First-principles data

[r2SCAN+rVV10] Cs4RbK3Br8 (space group R-3m): volume per atom = 41.4 Å³ per atom
[r2SCAN] MgHf2Zr3 (space group P4/mmm): EFG Vzz (Mg) = -1.20 ×10²¹ V/m², asymmetry parameter of the electric field gradient at Mg = 0.00, Mg quadrupolar coupling magnitude = 5.79 MHz, highest Mg NQR frequency = 1.74 MHz
[r2SCAN+U] LiTi8O16 (space group P1): volume magnetization μ0M = 0.044 T
[r2SCAN] La2Mg4PdPt (space group Amm2): average QTAIM charge of La = 1.20 e, average QTAIM charge of Mg = 0.98 e, average QTAIM charge of Pd = -3.02 e, average QTAIM charge of Pt = -3.30 e
[r2SCAN+rVV10] C8H6Cl4CuN4 (space group P2_1/c): EFG Vzz (Cu) = -10.7 ×10²¹ V/m², asymmetry parameter of the electric field gradient at Cu = 0.16, Cu quadrupolar coupling magnitude = 57.0 MHz, highest Cu NQR frequency = 28.6 MHz
[r2SCAN] BaAsO3 (space group P1): elastic constant C11 = 35.8 GPa, elastic constant C12 = 15.6 GPa, elastic constant C13 = 20.2 GPa, elastic constant C22 = 42.5 GPa, elastic constant C23 = 19.4 GPa, elastic constant C33 = 94.8 GPa
[r2SCAN+rVV10] Mg2CdZn2Se5 (space group Imm2): m*_DOS (electrons) = 0.16 mₑ, effective density of states in the conduction band at 300 K = 1.7e+18 cm⁻³, spacing of the two lowest CBs = 1.53 eV, effective hole mass = 0.60 mₑ, mh* (DOS) = 1.4 mₑ, valence band effective density of states Nv at 300 K = 3.9e+19 cm⁻³
[r2SCAN] TiTaSbO6 (space group P-31c): EFG Vzz (Ti) = 0.82 ×10²¹ V/m², asymmetry parameter of the electric field gradient at Ti = 0.00, Ti quadrupolar coupling magnitude = 4.88 MHz, highest Ti NQR frequency = 1.05 MHz, EFG Vzz (Ta) = 10.9 ×10²¹ V/m², asymmetry parameter of the electric field gradient at Ta = 0.00